First-principles data

compound	case	functional	remark	normal kinetic energy of SiF3 at 7.34 fs [eV]	normal kinetic energy of SiF3 at 14.55 fs [eV]	normal kinetic energy of SiF3 at 22.77 fs [eV]	normal kinetic energy of SiF3 at 32.82 fs [eV]	normal kinetic energy of SiF3 at 42.44 fs [eV]	normal kinetic energy of SiF3 at 55.77 fs [eV]
OH-bearing amorphous SiO2 in reconstructed form, with HF added at 5.5 per nm²	recoil ejection of SiF3 from the surface, kick along the outward normal to the group SiF3 as a whole, which has 2 Si-O bonds to the surface and whose Si lies 1.77 Å below the highest atom, 1.45 nm² cell at 0 K, one trajectory after a recoil of 23.74 eV	r2SCAN molecular dynamics	a learned potential made the glass	21.52	17.93	14.47	11.18	8.66	6.05